Computed values

Σ11 (441)/(-2-25)[1-10] asymmetric tilt grain boundary in rock-salt MgO | r2SCAN meta-GGA (remark: not checked against measurements) | work of separation, W_sep 2.44 J m⁻²
unsupported (101) nanosheet comprising 6 cationic layers of t-HfO2 (P42/nmc), indexed on a 3.6 × 3.6 × 5.2 Å cell, bare, doped with 1 La for Hf and 1 interstitial H per 45 Å² cell, dopants in the second cation layer | r²SCAN+rVV10 (remark: not checked against measurements; the doped film is only metastable) | solution energy E_sol referenced to h-La2O3, H2O and m-HfO2 -0.229 eV per La | E_vac offset change vs. undoped film (dopant-side face − far face) 0.09 eV
bare C54-TiSi2(001), surface Ti atom (bonded to 6 Si, and to O and C of the adsorbate; 0.1 Å above the adsorbate-free surface's top heavy atom) beside intact adsorbed CO, coverage 0.64 per nm² | PBEsol ΔSCF on r²SCAN+rVV10 geometries (remark: its lab check passed, but had no case like this; the thin slab distorts; the surface is metastable, as it has a lower form) | binding energy offset of the titanium 2p3/2 photoemission peak from the substrate's own peak 0.69 eV
α-quartz silica, substitutional arsenic on the silicon site, charge 0, spin 1/2, about C2 symmetry, nucleus: As with 4 O at 1.74 to 1.82 Å, part of the defect and with the most spin | DD-PBE0 on HSE06 geometries (remark: this charge is never the stable one; the isotropic part lacks core polarization) | isotropic hyperfine coupling to arsenic-75 4195 MHz | ⁷⁵As dipolar hyperfine coupling A_dip (A∥ = A_iso + 2A_dip) 97.7 MHz
4H-silicon carbide, fluorine–phosphorus complex (F_{C}–P_{Si}), 4H polytype, charge +1, spin 1/2, on the hexagonal site of Si and the quasi-cubic site of C, about C1 symmetry, nucleus: P with 3 C at 1.84 to 1.87 Å, part of the defect, 3.23 Å from the atom with the most spin | DD-PBE0 on HSE06 geometries (remark: the isotropic part lacks core polarization) | A_iso(³¹P) 599 MHz | axial hyperfine parameter b of phosphorus-31 (with A∥ = a + 2b) 31.7 MHz
Cu2O(100) model of the Cu native oxide, with 5.6 bridging OH sites per nm², reaction Mo(NtBu)2(NMe2)2 → Mo(NtBu)2(NMe2)* + NMe2* (with further changes of bonds; Mo(NtBu)2(NMe2)2 = bis(tert-butylimido)bis(dimethylamido)molybdenum), 1.43 nm² cell | HSE06-D3(BJ)//r²SCAN+rVV10 (remark: not checked against measurements; other bonds change too) | reaction energy to the adsorbed products relative to the separated reactants (annealed surface) -1.89 eV
non-crystalline In–Ga–Zn oxide with [In]:[Ga]:[Zn] = 2:2:1, 13 non-hydroxyl O atoms (those within 4 Å of the defect) at interstitial H (charge +1; as a hydroxyl; nearest metals Ga at 2.5 Å, Zn at 2.6 Å, In at 2.8 Å, In at 2.8 Å and In at 3.0 Å) | r2SCAN meta-GGA (remark: not checked against measurements; a learned potential made the glass; without the cell's charged background, about 0.2 eV higher per unit of positive charge) | average initial-state O 1s core-level binding energy shift relative to the same atoms in the defect-free structure 0.13 eV
amorphous form of InGaZnO4, Zn atom (bonded to 4 O; 3.71 Å from the defect) at an O vacancy (charge +2; the missing O was bonded to 1 Ga and 2 Zn; nearest metals Zn at 1.9 Å, Ga at 2.1 Å, Zn at 2.6 Å, Zn at 2.8 Å and Zn at 3.3 Å) | LAK on r²SCAN geometries (remark: such values missed their lab check; a learned potential made the glass) | zinc-67 quadrupolar coupling C_Q 21.6 MHz